Crystal, Symmetry, System, Theory, Result
cubic Ir, "Fm-3m, No. 225", "solute element Ru at the (111)-oriented free surface, surface: vicinal (332) (unreconstructed), step: B (close-packed, triangular microfacet), terrace width: 12.5 Å, line density: 1 Ru/8.1 Å of step, site: substitutional Ru_Ir in the step edge", GGA-PBEsol, height h above the ideal (unrelaxed) step edge -0.12 Å; lateral position relative to the bulk-terminated step edge (lower-terrace side positive) -0.16 Å; shortest Ru-Ir interatomic distance 2.55 Å
cubic Co, "Fm-3m, No. 225", "adsorbed C* on the (111) facet, unreconstructed, B step (close-packed, triangular microfacet), vicinal (332), terrace width 11.3 Å, 1 C per 7.3 Å of step, C at the step bonded to 1 terrace, 1 step-edge and 2 step-foot Co", GGA-PBEsol, height h above the ideal (unrelaxed) step edge -0.85 Å; lateral position relative to the bulk-terminated step edge (lower-terrace side positive) 1.51 Å; shortest C-Co interatomic distance 1.79 Å